Computed values

Crystal	Space group	Case	Method	Remark	Result
initially bare W(110), after adsorbing 10.6 Br per nm²	-	removal of one surface atom as WBr(g), 0.85 nm² cell	RPBE//r2SCAN+rVV10	not checked against measurements; an upper bound	E_removal (easiest site found, any ligands from the surface) 6.37 eV
reaction SiH3CH3* → CH3* + SiH3* on Ru/Si-terminated CsCl-type RuSi(110) precovered with 3.1 PF3 per nm²	-	A = 0.97 nm²	optB88-vdW//rev-vdW-DF2	the same calculation in rev-vdW-DF2 missed its lab check on clean surfaces' barriers; it may split as it lands; the surface itself rearranges	energy barrier for the surface reaction from the adsorbed initial state 1.18 eV
hexagonal elemental ruthenium	P6_3/mmc	Cu_Ru-N_i pair, supercell of 96 sites, pair distance 3.32 Å, 3 shared host neighbours, N with 6 neighbouring Ru	PBEsol on rescaled r2SCAN geometries	not checked against measurements	binding energy Eb (positive values indicate an attractive interaction) 0.194 eV
abstraction reaction Si(CH3)4 + Cl → Si(CH2)(CH3)3 + HCl in the gas phase	-	-	transition-state theory with Eckart tunneling on ωB97M-V//ωB97X-D3(BJ)	-	log10(k∞/k_coll) at 100 °C -0.4; log10(k∞/k_coll) at 200 °C -0.6; log10(k∞/k_coll) at 300 °C -0.8; log10(k∞/k_coll) at 400 °C -0.9
low-density amorphous InGaZnO4 (5.24 g/cm³)	-	O atom (of a hydroxyl; neighbours Ga at 1.94 Å (which has 5 O), In at 2.31 Å (6 O); H at 0.968 Å; 0.97 Å from the defect) at interstitial H (charge +1; as a hydroxyl; nearest metals Ga at 2.4 Å, Ga at 2.6 Å, In at 2.8 Å, In at 3.1 Å and Zn at 3.3 Å)	r2SCAN	not checked against measurements; a learned potential made the glass; includes a lasting rearrangement of the glass; without the cell's charged background, about 0.2 eV higher per unit of positive charge; with the core hole its sign may differ	initial-state O 1s core-level binding energy shift relative to the O average in the defect-free film 0.58 eV; initial-state contribution to the O 1s binding energy shift, referenced to the same atom with no defect present 0.71 eV
hydroxylated m-ZrO2(001) with 7.5 bridging OH per nm²	-	reaction O-TiCl3* + H2O → O-TiCl2(OH)* + HCl (co-reactant's ligand exchange; following O-H* + TiCl4 → O-TiCl3* + HCl; the grafted Ti is bonded to two O and one OH of the surface), simulation cell of area 1.07 nm²	r2SCAN+rVV10	-	Δμ⊥ per cell after the step vs. the surface before it (positive outward, any gas product removed) 0.25 e Å
ligand exchange [Zr(OH)4(H2O)2] + C6H13NO4 → [Zr(C6H10NO4)(OH)(H2O)2] + 3 H2O in water	-	ligand, in any protonation state: bicinate	ωB97M-V/C-PCM//B3LYP-D4 with no outer waters	not checked against measurements, and ωB97M-V/SMD's mean absolute error on binding constants is 9.3 log units	decadic logarithm of Keq at 25 °C 10.9
amorphous Ga-Zn oxide (Ga:Zn = 2:1)	-	O atom (bonded to 1 Ga and 2 Zn; to 2 Ga and 2 Zn without the defect; 3.68 Å from the defect) at interstitial H (charge +1; as a hydroxyl; nearest metals Zn at 2.3 Å, Ga at 2.4 Å, Ga at 2.9 Å, Zn at 3.0 Å and Ga at 3.1 Å)	r2SCAN	such values missed their lab check; a learned potential made the glass; includes a lasting rearrangement of the glass	¹⁷O quadrupole coupling constant (C_Q) -3.66 MHz; asymmetry parameter of the nuclear quadrupole interaction 0.75